PBE+D3(BJ) predicts that orthorhombic Mo₃S₈W (#44) (+1.5% biaxial strain in the (010) plane) has a d_max from Mo to its first coordination shell of 2.418 Å and a (010) out-of-plane strain of -0.485 %.

GW (G0W0@PBE) gives tetragonal HfO₄Zr (#115) (+4.5% shear strain between [001] and [110]) a calculated energy band gap of 5.9 eV.